DFT results

Calculations on W(CO)6 on the pristine trigonal α-quartz SiO2 (0001) surface closed by siloxane bridges (adsorbed as the whole molecule, 0.70 per square nanometre) with r2SCAN+rVV10 yield a min. nonbonded d(O···Si), O in adsorbate, Si in surface of 3.25 Å.

With r2SCAN+rVV10, we obtain for N2O adsorbed on silicon (100)-(2×1) terminated with one F per dimer atom (adsorbed as the whole molecule, 0.85 per square nanometre) (remark: at best metastable, as a reacted form is lower in r2SCAN+rVV10) a min. nonbonded d(O···Si), O in adsorbate, Si in surface of 3.06 Å, a largest N-O bond length change, adsorbed minus free molecule of 0.009 Å and a largest change in nitrogen-nitrogen bond length on adsorption of -0.005 Å.